We ran optB86b-vdW on BSCl (P-3m1) and found that its magnetization M is 0.0 Bohr magnetons per atom.
When Cu2NiTe2 (P2_1/m) is calculated with r2SCAN, the magnetization M is 0.0 Bohr magnetons per atom.
When Y3SiN4H (I4/mcm) is calculated with r2SCAN, the magnetization M is 0.0 Bohr magnetons per atom.
We ran r2SCAN on Pt2Sn3 (P63/mmc) and found that its magnetization M is 0.0 Bohr magnetons per atom.
When Cd2In2Se5 (P21) is calculated with r2SCAN+rVV10, the magnetization M is 0.0 Bohr magnetons per atom.
When KYCdTe3 (Cmcm) is calculated with HSE06, the magnetization M is 0.0 Bohr magnetons per atom.
We ran r2SCAN on Li3Mg2Ni2 (R-3m) and found that its magnetization M is 0.0 Bohr magnetons per atom.
When Li3InV2O8 (R3) is calculated with r2SCAN, the magnetization M is 0.0 Bohr magnetons per atom.
When ordered SrHf0.25Ti0.75O3 (I4_1/a) is calculated with HSE06, the magnetization M is 0.0 Bohr magnetons per atom.
When CaZnC4 (P6/mmm) is calculated with r2SCAN+rVV10, the magnetization M is 0.0 Bohr magnetons per atom.
We ran r2SCAN on Zr16Si4C5N15 (P3m1) and found that its magnetization M is 0.0 Bohr magnetons per atom.
We ran r2SCAN on PbSb2O6-type calcium metaantimonate (P-31m) and found that its magnetization M is 0.0 Bohr magnetons per atom.
We ran HSE06 on Gd3TaO4N2 (Cmc2_1) (remark: the magnetic order is undecided) and found that its magnetization M is 0.0 Bohr magnetons per atom.
We ran r2SCANh on Ru2TaIn (Fm-3m) and found that its magnetization M is 0.0 Bohr magnetons per atom.
When BaSr2La3Te6 (P-4m2) is calculated with r2SCAN+rVV10, the magnetization M is 0.0 Bohr magnetons per atom.
We ran r2SCAN+rVV10 on inverse perovskite La3SnN and found that its magnetization M is 0.0 Bohr magnetons per atom.
When KCu2PaSe4 (Cm) is calculated with r2SCAN, the magnetization M is 0.0 Bohr magnetons per atom.
When Cs2CuSc3Se6 (P321) is calculated with r2SCAN+rVV10, the magnetization M is 0.0 Bohr magnetons per atom.
When ordered KBa0.5Ca0.5H3 (P2_1/c) is calculated with r2SCAN, the magnetization M is 0.0 Bohr magnetons per atom.
When LaGeSe3 (P2_1/c) is calculated with r2SCAN+rVV10, the magnetization M is 0.0 Bohr magnetons per atom.
We ran r2SCAN+rVV10 on ordered CsSn0.25Ge0.25Si0.5 (C2/c) and found that its magnetization M is 0.0 Bohr magnetons per atom.
We ran r2SCAN+U+rVV10 on iron(II) molybdate (P-1) and found that its magnetization M is 0.0 Bohr magnetons per atom.
When Li3Ga5N6 (R3m) is calculated with HSE06, the magnetization M is 0.0 Bohr magnetons per atom.
When CrFe2Pt4 (I4/mmm) is calculated with r2SCAN, the magnetization M is 0.0 Bohr magnetons per atom.
We ran r2SCANh on BiTa7V7ReO40 (P1) and found that its magnetization M is 0.0 Bohr magnetons per atom.
We ran r2SCAN on BaLaCuZnSi2 (P3m1) and found that its magnetization M is 0.0 Bohr magnetons per atom.
When MgPt3Cu2 (Cmmm) is calculated with r2SCAN, the magnetization M is 0.0 Bohr magnetons per atom.
When Gd7HfV7SiO32 (Cm) is calculated with HSE06 (remark: the magnetic order is undecided), the magnetization M is 0.1 Bohr magnetons per atom.
We ran r2SCAN on ThMo2O8 (P212121) and found that its magnetization M is 0.0 Bohr magnetons per atom.
When Li2Ni3O6 (C2/m) is calculated with r2SCAN, the magnetization M is 0.0 Bohr magnetons per atom.
We ran r2SCAN on Zn2O(SeO3) (P2_13) and found that its magnetization M is 0.0 Bohr magnetons per atom.
When ScAl2B4 (R-3m) is calculated with r2SCAN, the magnetization M is 0.0 Bohr magnetons per atom.